Simulation summary

InB₂NSb₂ (P3m1) was studied in LDA, where its lowest q = 0 optical phonon frequency ν_opt (minus sign if imaginary) equals 65.87 cm⁻¹. Within PET-OMat-S (machine-learned potential), Rb₃Ag₃As₂ (R-3m) is found to have a lowest q = 0 optical phonon frequency ν_opt (minus sign if imaginary) of 40.53 cm⁻¹. Within SevenNet-l3i5 (machine-learned potential), BaSr₃S₄ (P4/mmm) is found to have a lowest q = 0 optical phonon frequency ν_opt (minus sign if imaginary) of 48.59 cm⁻¹. In₆As₅Sb (P3m1) was studied in MACE-MPA-0+D3(BJ) (machine-learned potential), where its lowest q = 0 optical phonon frequency ν_opt (minus sign if imaginary) equals 22.45 cm⁻¹. Within PET-OMAD-S (machine-learned potential), NbMoAgAl5 (Pmm2) is found to have a lowest q = 0 optical phonon frequency ν_opt (minus sign if imaginary) of 102.4 cm⁻¹. TaWNiAl (F-43m) was studied in PET-OMat-S (machine-learned potential), where its lowest q = 0 optical phonon frequency ν_opt (minus sign if imaginary) equals 150.1 cm⁻¹. Ni₂AgCu₅ (C2/m) was studied in EAM (force field), where its lowest q = 0 optical phonon frequency ν_opt (minus sign if imaginary) equals 26.45 cm⁻¹. C22H12O4 (P-1) was studied in rVV10 (remark: doubtful: the cell isn't fully relaxed), where its lowest q = 0 optical phonon frequency ν_opt (minus sign if imaginary) equals 36.90 cm⁻¹. Ta₃Cu₂ (I4/mmm) was studied in PBEsol, where its lowest q = 0 optical phonon frequency ν_opt (minus sign if imaginary) equals 98.48 cm⁻¹. Within SevenNet-l3i5 (machine-learned potential), Zr4Ti4Ag3Hg (I4mm) is found to have a lowest q = 0 optical phonon frequency ν_opt (minus sign if imaginary) of 31.95 cm⁻¹. HfTiSe₂Te₂ (Cm) was studied in rVV10, where its lowest q = 0 optical phonon frequency ν_opt (minus sign if imaginary) equals 66.20 cm⁻¹. Au₂AlBSe₄ (I-4) was studied in PBEsol, where its lowest q = 0 optical phonon frequency ν_opt (minus sign if imaginary) equals -25.30 cm⁻¹. GaAl₄N₂As₃ (I-4m2) was studied in PET-MAD-S 1.6 (machine-learned potential), where its lowest q = 0 optical phonon frequency ν_opt (minus sign if imaginary) equals 73.51 cm⁻¹. La₆As₃PSe₂ (C2/m) was studied in MACE-MPA-0 (machine-learned potential), where its lowest q = 0 optical phonon frequency ν_opt (minus sign if imaginary) equals 61.07 cm⁻¹. Within SevenNet-0 (machine-learned potential), Pt₂Ni₂CoRu₃ (I4mm) is found to have a lowest q = 0 optical phonon frequency ν_opt (minus sign if imaginary) of -86.45 cm⁻¹. Within PET-OMat-S (machine-learned potential), Hf₃CoO (Cmcm) is found to have a lowest q = 0 optical phonon frequency ν_opt (minus sign if imaginary) of 61.89 cm⁻¹.